DFT results

C10H16MnO9S (space group P21) was studied in r2SCAN+rVV10, where its electron density of states mass equals 5.7 m_e, its effective density of conduction states at 300 K equals 3.4e+20 per cm³, its distance to the next conduction band of its spin equals 0.00 eV, its hole density of states mass equals 17 m_e, its effective density of valence states at 300 K equals 1.8e+21 per cm³ and its distance to the next valence band of its spin equals 0.13 eV.

K3NdSm2O6 (space group C2/m) was studied in r2SCAN meta-GGA, where its electron density of states mass equals 1.5 m_e, its effective density of conduction states at 300 K equals 4.7e+19 per cm³, its distance to the next conduction band equals 0.68 eV, its hole mass equals 2.8 m_e, its hole density of states mass equals 5.3 m_e and its effective density of valence states at 300 K equals 3e+20 per cm³.

Within r2SCAN meta-GGA, PbHfGe2O7 (space group C2) is found to have an electron density of states mass of 1.9 m_e, an effective density of conduction states at 300 K of 6.6e+19 per cm³, a distance to the next conduction band of 0.96 eV, a hole mass of 2.5 m_e, a hole density of states mass of 4.6 m_e and an effective density of valence states at 300 K of 2.4e+20 per cm³.

Within r2SCAN meta-GGA, BaPtWO6 (space group P312) is found to have an electron density of states mass of 6.1 m_e, an effective density of conduction states at 300 K of 3.7e+20 per cm³, a distance to the next conduction band of 0.34 eV, a hole mass of 1.6 m_e, a hole density of states mass of 2.6 m_e and an effective density of valence states at 300 K of 1.1e+20 per cm³.

Within r2SCAN+U, LaVF6 (space group Fm-3m) is found to have an electron density of states mass of 3.7 m_e, an effective density of conduction states at 300 K of 1.8e+20 per cm³, a distance to the next conduction band of its spin of 2.04 eV, a distance to the conduction bottom of the other spin of 1.20 eV, a hole mass of 20 m_e and a hole density of states mass of 17 m_e.

Within r2SCAN+rVV10, C8H16N4O2 (space group P21/c) is found to have an electron density of states mass of 1.2 m_e, an effective density of conduction states at 300 K of 3.2e+19 per cm³, a distance to the next conduction band of 0.54 eV, a hole mass of 6.9 m_e, a hole density of states mass of 5.8 m_e and an effective density of valence states at 300 K of 3.5e+20 per cm³.

K5Hf2F13 (space group C2/m) was studied in r2SCAN meta-GGA, where its electron density of states mass equals 0.63 m_e, its effective density of conduction states at 300 K equals 1.3e+19 per cm³, its distance to the next conduction band equals 0.39 eV, its hole mass equals 27 m_e, its hole density of states mass equals 23 m_e and its effective density of valence states at 300 K equals 2.7e+21 per cm³.

Within r2SCAN+U, iseite (Mn2Mo3O8) is found to have an electron density of states mass of 15 m_e, an effective density of conduction states at 300 K of 1.4e+21 per cm³, a distance to the next conduction band of its spin of 0.02 eV, a hole mass of 19 m_e, a hole density of states mass of 18 m_e and an effective density of valence states at 300 K of 2e+21 per cm³.

BeSnSb2 (space group I-42d) was studied in r2SCAN+rVV10, where its electron density of states mass equals 0.48 m_e, its effective density of conduction states at 300 K equals 8.4e+18 per cm³, its distance to the next conduction band equals 0.00 eV, its hole mass equals 0.24 m_e, its hole density of states mass equals 0.58 m_e and its effective density of valence states at 300 K equals 1.1e+19 per cm³.

Within r2SCAN meta-GGA, orthorhombic BaZn2As2 is found to have an electron density of states mass of 0.48 m_e, an effective density of conduction states at 300 K of 8.3e+18 per cm³, a distance to the next conduction band of 0.38 eV, a hole mass of 0.45 m_e, a hole density of states mass of 0.57 m_e and an effective density of valence states at 300 K of 1.1e+19 per cm³.

Within r2SCAN meta-GGA, Rb4LiAg3F12 (space group Im-3m) is found to have an electron density of states mass of 2.3 m_e, an effective density of conduction states at 300 K of 8.7e+19 per cm³, a distance to the next conduction band of its spin of 0.00 eV, a hole mass of 1.3 m_e, a hole density of states mass of 1.4 m_e and an effective density of valence states at 300 K of 4.3e+19 per cm³.

Within r2SCAN+rVV10, stannite Cu2CdSiTe4 (space group I-42m) is found to have an electron density of states mass of 0.39 m_e, an effective density of conduction states at 300 K of 6.2e+18 per cm³, a distance to the next conduction band of 0.72 eV, a hole mass of 0.48 m_e, a hole density of states mass of 1.1 m_e and an effective density of valence states at 300 K of 3e+19 per cm³.

Rb2PtH4 (space group P42/mnm) was studied in r2SCAN meta-GGA, where its electron density of states mass equals 2.3 m_e, its effective density of conduction states at 300 K equals 9e+19 per cm³, its distance to the next conduction band equals 0.19 eV, its hole mass equals 25 m_e, its hole density of states mass equals 29 m_e and its effective density of valence states at 300 K equals 4e+21 per cm³.

MgV2O2(BO3) (space group Pbam) was studied in r2SCAN+U, where its electron density of states mass equals 7.6 m_e, its effective density of conduction states at 300 K equals 5.3e+20 per cm³, its distance to the next conduction band of its spin equals 0.00 eV, its hole mass equals 22 m_e, its hole density of states mass equals 16 m_e and its effective density of valence states at 300 K equals 1.6e+21 per cm³.

Rb2LiVF6 (space group Fm-3m) was studied in r2SCAN+U, where its electron density of states mass equals 11 m_e, its effective density of conduction states at 300 K equals 9e+20 per cm³, its distance to the next conduction band of its spin equals 2.08 eV, its distance to the conduction bottom of the other spin equals 1.24 eV, its hole mass equals 22 m_e and its hole density of states mass equals 14 m_e.

Within r2SCAN meta-GGA, TaCoGe (space group F-43m) is found to have an electron density of states mass of 3.2 m_e, an effective density of conduction states at 300 K of 1.4e+20 per cm³, a distance to the next conduction band of 0.34 eV, a hole mass of 1.2 m_e, a hole density of states mass of 5.2 m_e and an effective density of valence states at 300 K of 3e+20 per cm³.